Computed values

According to r2SCAN meta-GGA, an In atom (bonded to 6 O; 3.86 Å from the defect) at interstitial H (charge -1; as H on metal; nearest metals In at 1.8 Å, Zn at 1.9 Å, In at 2.8 Å, Zn at 2.9 Å and In at 2.9 Å) in amorphous In-Zn-O with In:Zn = 5:1 (remark: not checked against measurements; a learned potential made the glass; usually not the lowest form at this charge; without the cell's charged background, about 0.2 eV higher per unit of positive charge; with the core hole its sign may differ) has an initial-state In 1s binding-energy shift (relative to its element's mean in the defect-free film) of -0.19 eV and an initial-state In 1s binding-energy shift (relative to the same atom without the defect) of -0.06 eV.